Simulation summary

Within rev-vdW-DF2, a neutral hafnium-site vacancy (site 1 of 4) in Hf₄S₃Se₃Te₂ (space group P3m1) (36 atoms per supercell, pure elements as reference) is found to have a formation energy E_f of 7.1 eV. Within HSE06, the Ta₂Rh₂In (101) surface (space group I4/mmm) (9.3 Å thick layer) is found to have an electronic density of states near the Fermi level (within about 0.2 eV) of 0.573 states/eV per atom. Within HSE06, the (010) surface of La2Mn2CGe2 (space group C2/m) (10.2 Å film) (remark: doubtful) is found to have a work function Φ of 3.5 eV. Within vdW-DF-cx, ordered MgAs₀.₇₅P₁.₂₅ (space group P1) (remark: doubtful: it includes the strain energy of another functional's geometry) is found to have a ΔE_mix vs. Pna21 MgP₂ and Pna21 MgAs₂ of 22.75 meV atom⁻¹. Cobalt-site gold in Ti₂Mn₂IrCoGe₂ (space group P4̄m2) (1-in-4 replacement) was studied in PBEsol, where its electronic density of states near the Fermi level (within about 0.4 eV) equals 0.430 states/eV per atom, its spin polarisation near the Fermi level equals 17.86 %, its total magnetization of the cell equals 1.933 μB and its largest local spin magnetic moment μ_spin equals 0.478 μB. Within r2SCAN, the Mg₂YGa₄ (001) surface (space group C2/c) (5.7 Å thick layer) is found to have an electronic density of states near the Fermi level (within about 0.2 eV) of 0.376 states/eV per atom. Within PBEsol, nitrogen-site oxygen (site 3 of 6) in ScAl₂B₃N₆ (space group Cm) (5.56% O-doped) is found to have a total magnetization of the cell of 1 μB and a largest local spin magnetic moment μ_spin of 0.126 μB. the RuCo₂GeSi₂ (110) surface (space group P4mm) (6.1 Å thick layer) was studied in HSE06, where its calculated band gap E_g equals 0.0 eV. The (11-20) surface of Pd3Au2In2Sn (space group R3m) (11.1 Å film) was studied in PBEsol (remark: doubtful: the cells may differ in a second way, such as a distortion that only some of them made, so their differences needn't come from the stated change), where its E_surf equals 0.9 J/m². Within PBEsol, the Y₃RhPd₂Sn₃ (101̄0) surface (space group P6̄2m) (19.5 Å thick layer) is found to have a work function Φ of 3.3 eV. The (001) surface of MnFe3Ni2 (space group C2/m) (5.2 Å film) was studied in optB88-vdW, where its work function Φ equals 4.4 eV. A 2D sheet of Sn₂GeS₂Se₄ (space group C2/m) (2-layer) was studied in HISS, where its calculated band gap E_g equals 1.4 eV.